DFT results

Task: estimate the LDA result for polar Pca21 ZrO2 containing 6.25 Y atoms per 100 cation sites and 1.56 compensating vacancies per 100 O sites (dopants successively filling adjacent cation sheets normal to [001]) (zero stress, Zr30Y2O63 supercell, homogeneous switching with the polar and spacer layers exchanging roles) (remark: not checked against measurements).
Answer: switching barrier 29.4 meV per formula unit, energy of the reversed state relative to the start, with the dopants left in place 17.8 meV per formula unit and spontaneous polarization (half the charge switched along c) 47.4 μC/cm²

Q: What does r²SCAN+rVV10 give for wurtzite GaN in which Zn replaces 8.33% of the cations and O replaces 8.33% of the anions (fully relaxed, one Ga44Zn4N44O4 SQS, uniform switching through the layered hexagonal (P6_3/mmc) structure) (remark: not checked against measurements)?
A: The switching barrier is 441.3 meV per formula unit and the energy of the reversed state relative to the start, with the dopants left in place is 0.2 meV per formula unit.

Q: What does r2SCAN give for Y,Ga-codoped polar orthorhombic (Pca2_1) Hf0.5Zr0.5O2 with Y on 6.25% and Ga on 6.25% of the cation sites and compensating vacancies on 3.12% of the O sites (zero stress, single Hf14Zr14Y2Ga2O62 SQS, lowest-energy unconstrained switching path found, 32 f.u. reversed) (remark: not checked against measurements)?
A: The switching barrier is 40.1 meV per formula unit.

Q: What does LDA give for polar orthorhombic (Pca21) Hf0.5Zr0.5O2 with La on 6.25% of the cation sites and compensating vacancies on 1.56% of the O sites ((001)-oriented film at -1% epitaxial strain, biaxial, one Hf15Zr15La2O63 special quasirandom structure, uniform switching through the t-phase) (remark: not checked against measurements; the tetragonal structure is distorted)?
A: The switching barrier is 48.7 meV per formula unit, the energy of the reversed state relative to the start, with the dopants left in place is 39.2 meV per formula unit and the spontaneous polarization (half the charge switched along c) is 49.3 μC/cm².